Computed values

| Crystal | Space group | Method | Net spin moment (with spin-orbit coupling) [μB per formula unit] |
|---|---|---|---|
| cubic Hf-Ga-Sn compound Hf6GaSn | Pm-3, no. 200 | r²SCAN | 0.33 |